Simulation summary

| Formula | Symmetry | Case | Theory | Remark | Result | measured |
|---|---|---|---|---|---|---|
| ordered PbSe0.6Te0.4 | C2/m, #12 | - | PBEsol | - | calculated direct band gap 0.375 eV | - |
| Y4Te3Se3S | C2, #5 | - | HSE06 | - | calculated band gap E_g 2.2 eV | - |
| TiPtCuIn | F-43m, #216 | lattice fixed to that of TiNiCuIn | HSE06 | - | N(E) within ~0.2 eV of E_F 0.174 states/eV per atom; avg. Fermi velocity v_F 3.264 10⁵ m/s | - |
| CaNi2P2 | I4/mmm, #139 | - | LDA | - | calculated band gap E_g 0.0 eV | - |
| Ta2CuAs4 | P-4m2, #115 | - | MACE-MPA-0 (machine-learned potential) | - | elastic modulus C44 41.40 GPa; ν (Hill average) 0.372; polycrystalline longitudinal sound velocity 4.369 km/s; isotropic aggregate V_S 1.970 km/s; elastic Debye temperature θ_D 256.4 K | - |
| SrIn2SnO6 | R3, #146 | - | r2SCAN | - | average volume per atom 14 A^3/atom | - |
| Ca2CdTe2S | Immm, #71 | - | r2SCAN | - | density 4.677 g/cc; average distance from each atom to its closest neighbor 2.891 Å; lattice parameter along the a axis 4.214 Å; lattice parameter b 6.290 Å; lattice parameter c 12.86 Å; ⟨d⟩ from the Cd site to its 6 NNs 3.020 Å | - |
| B3 magnesium selenide | - | biaxially strained by +1.5% in the (001) plane | PBEsol | - | strain energy 1.405 meV/atom; average in-plane stress (tensile positive) 0.561 GPa | - |
| MgPtPd2 | P4/mmm | - | LDA | - | average volume per atom 15 A^3/atom | - |
| FeCoNi2 | P4/mmm, #123 | - | PBEsol | - | N(E) within ~0.4 eV of E_F 0.840 states/eV per atom; spin polarization near the Fermi level -44.64 %; largest single-site spin moment (m_max) 2.733 μ_B | - |
| Zr2Ag3 | P4/nmm, #129 | +2% biaxial strain parallel to (100), zero out-of-plane strain | PBEsol | - | N(E) within ~0.2 eV of E_F 0.632 states/eV per atom; strain energy 11.70 meV/atom; average in-plane stress (tensile positive) 4.774 GPa | - |
| ordered In0.2Ga0.8As | R3m, #160 | - | PET-OMat-S (machine-learned potential) | without LO-TO splitting | highest-frequency Γ mode without LO–TO splitting 255 cm-1 | - |
| Rb2Hg2TeSe | C2/m | - | r2SCAN+SOC | - | formation energy per atom -0.7 eV/atom | - |
| Be4ZnSe5 | R3m, #160 | - | r2SCAN | - | lowest zone-centre optic mode frequency (negative when imaginary) 52.57 cm-1; Tr(κ_L)/3 at room temperature 29.09 W/m·K; basal-plane (⊥ c) lattice thermal conductivity at room temperature 35.94 W/m·K; average κ_L at room temperature (isotopically pure) 36.34 W/m·K | - |
| B2 PtAl | Pm-3m, #221 | - | LDA | - | formation energy per atom -1.0 eV/atom | PtAl (P213): formation enthalpy -47.95 kcal/mol (298 K) |
| Rb2LiRhF6 | Fm-3m, #225 | - | B1WC | without LO-TO splitting | highest-frequency Γ mode without LO–TO splitting 543 cm-1 | - |